Computed values

With binary-encounter-Bethe (BEB) theory on Hartree-Fock orbitals with an ωB97M-V threshold, we obtain for gaseous AlClBr (name: bromochloroaluminium) (remark: not checked against measurements) a total electron ionization (EI) cross-section maximum of 10.1 Å² and an electron kinetic energy at the ionisation cross-section peak (E$_{peak}$) of 61 eV.

With binary-encounter-Bethe (BEB) theory on Hartree-Fock orbitals with an ωB97M-V threshold, we obtain for gaseous BF (name: boron monofluoride) (remark: not checked against measurements) a total electron ionization (EI) cross-section maximum of 2.71 Å² and an electron kinetic energy at the ionisation cross-section peak (E$_{peak}$) of 87 eV.

With binary-encounter-Bethe (BEB) theory on Hartree-Fock orbitals with an ωB97M-V threshold, we obtain for gaseous Mo(CO) (name: carbonylmolybdenum) (remark: not checked against measurements; Hartree-Fock's electronic state may differ from DFT's) a total electron ionization (EI) cross-section maximum of 8.84 Å² and an electron kinetic energy at the ionisation cross-section peak (E$_{peak}$) of 72 eV.

Calculations on gaseous Ni(CO)(PMe3) (name: carbonyl(trimethylphosphine)nickel) with binary-encounter-Bethe (BEB) theory on Hartree-Fock orbitals with an ωB97M-V threshold (remark: not checked against measurements; its ionization threshold is unsure; Hartree-Fock's electronic state may differ from DFT's) yield a total electron ionization (EI) cross-section maximum of 18.3 Å² and an electron kinetic energy at the ionisation cross-section peak (E$_{peak}$) of 85 eV.

With binary-encounter-Bethe (BEB) theory on Hartree-Fock orbitals with an ωB97M-V threshold, we obtain for gaseous SiMe2I2 (name: diiododimethylsilane) (remark: not checked against measurements) a total electron ionization (EI) cross-section maximum of 18.9 Å² and an electron kinetic energy at the ionisation cross-section peak (E$_{peak}$) of 60 eV.

With binary-encounter-Bethe (BEB) theory on Hartree-Fock orbitals with an ωB97M-V threshold, we obtain for gaseous Ta(CH2Ph)Cl4 (name: (benzyl)tetrachlorotantalum) (remark: not checked against measurements; Hartree-Fock's electronic state may differ from DFT's) a total electron ionization (EI) cross-section maximum of 30.0 Å² and an electron kinetic energy at the ionisation cross-section peak (E$_{peak}$) of 74 eV.

With binary-encounter-Bethe (BEB) theory on Hartree-Fock orbitals with an ωB97M-V threshold, we obtain for gaseous ZrHF3 (name: trifluorohydridozirconium) (remark: not checked against measurements; Hartree-Fock's electronic state may differ from DFT's) a total electron ionization (EI) cross-section maximum of 6.57 Å² and an electron kinetic energy at the ionisation cross-section peak (E$_{peak}$) of 109 eV.

Calculations on gaseous Pt(PF3)4 (name: tetrakis(trifluorophosphine)platinum) with binary-encounter-Bethe (BEB) theory on Hartree-Fock orbitals with an ωB97M-V threshold (remark: not checked against measurements; Hartree-Fock's electronic state may differ from DFT's) yield a total electron ionization (EI) cross-section maximum of 24.3 Å² and an electron kinetic energy at the ionisation cross-section peak (E$_{peak}$) of 110 eV.

With binary-encounter-Bethe (BEB) theory on Hartree-Fock orbitals with an ωB97M-V threshold, we obtain for gaseous Mo(CO)(PF3) (name: carbonyl(trifluorophosphine)molybdenum) (remark: not checked against measurements; Hartree-Fock's electronic state may differ from DFT's; a ground state's spin is unsure) a total electron ionization (EI) cross-section maximum of 13.7 Å² and an electron kinetic energy at the ionisation cross-section peak (E$_{peak}$) of 90 eV.

Calculations on gaseous ScCl3(OMe2) (name: trichloro(dimethyl ether)scandium) with binary-encounter-Bethe (BEB) theory on Hartree-Fock orbitals with an ωB97M-V threshold (remark: not checked against measurements; Hartree-Fock's electronic state may differ from DFT's) yield a total electron ionization (EI) cross-section maximum of 18.9 Å² and an electron kinetic energy at the ionisation cross-section peak (E$_{peak}$) of 75 eV.

Calculations on gaseous WCp(CO)2 (name: dicarbonyl(cyclopentadienyl)tungsten) with binary-encounter-Bethe (BEB) theory on Hartree-Fock orbitals with an ωB97M-V threshold (remark: not checked against measurements; Hartree-Fock's electronic state may differ from DFT's; a ground state's spin is unsure) yield a total electron ionization (EI) cross-section maximum of 20.6 Å² and an electron kinetic energy at the ionisation cross-section peak (E$_{peak}$) of 78 eV.

Calculations on gaseous MoCl5(OH) (name: pentachloro(hydroxo)molybdenum) with binary-encounter-Bethe (BEB) theory on Hartree-Fock orbitals with an ωB97M-V threshold (remark: not checked against measurements; Hartree-Fock's electronic state may differ from DFT's) yield a total electron ionization (EI) cross-section maximum of 20.1 Å² and an electron kinetic energy at the ionisation cross-section peak (E$_{peak}$) of 76 eV.

Calculations on gaseous BrF2 (name: bromine difluoride) with binary-encounter-Bethe (BEB) theory on Hartree-Fock orbitals with an ωB97M-V threshold (remark: not checked against measurements) yield a total electron ionization (EI) cross-section maximum of 5.16 Å² and an electron kinetic energy at the ionisation cross-section peak (E$_{peak}$) of 102 eV.

Calculations on gaseous PEt2 (name: diethylphosphorus) with binary-encounter-Bethe (BEB) theory on Hartree-Fock orbitals with an ωB97M-V threshold (remark: not checked against measurements) yield a total electron ionization (EI) cross-section maximum of 14.9 Å² and an electron kinetic energy at the ionisation cross-section peak (E$_{peak}$) of 69 eV.

Calculations on gaseous Al(vinyl)Cl2 (name: dichloro(vinyl)aluminium) with binary-encounter-Bethe (BEB) theory on Hartree-Fock orbitals with an ωB97M-V threshold (remark: not checked against measurements) yield a total electron ionization (EI) cross-section maximum of 13.2 Å² and an electron kinetic energy at the ionisation cross-section peak (E$_{peak}$) of 70 eV.

With binary-encounter-Bethe (BEB) theory on Hartree-Fock orbitals with an ωB97M-V threshold, we obtain for gaseous TiF(NMe2) (name: (dimethylamido)fluorotitanium) (remark: not checked against measurements; Hartree-Fock's electronic state may differ from DFT's) a total electron ionization (EI) cross-section maximum of 12.1 Å² and an electron kinetic energy at the ionisation cross-section peak (E$_{peak}$) of 83 eV.